Task: estimate the HSE result for gallium replacing silicon neighboring nitrogen replacing oxygen in alpha-quartz O₂Si in P3₂21, no. 154 (charge -1, spin 1/2, about C1 symmetry, nucleus: O with 1 Si at 1.58 Å and 1 Ga at 1.81 Å, 2.98 Å from the atom with the most spin).
Answer: ¹⁷O HFC principal value A_ii (lowest in magnitude) 0.69 MHz, intermediate-magnitude principal value of the ¹⁷O hyperfine tensor 0.81 MHz, largest-magnitude principal value of the ¹⁷O hyperfine tensor -3.29 MHz and A_iso^core(¹⁷O) 0.80 MHz